DFT results

ZrSi$_2$ [#63], Cl interstitial migration, minimum-energy state with Cl replacing and expelling an Si atom, at the highest saddle for diffusion within the (010) plane, 2 Zr and 8 Si around Cl, displaced host Si by r2SCAN -> q$_{Bader}$(Cl) -0.80 e, chlorine atomic volume V from Bader partitioning 19.1 Å³
hydroxylated MgO(111), with 13.1 bridging OH per nm², Cl atom (bonded to Mo; one of 2 alike) of intact adsorbed MoO2Cl2, coverage 1.09 per nm² by r²SCAN on r²SCAN+rVV10 geometries (remark: a bond of the surface opens) -> Bader effective charge of chlorine in the ground state -0.50 e, difference between the highest and lowest initial-state Cl 2p3/2 shifts of like atoms 0.19 eV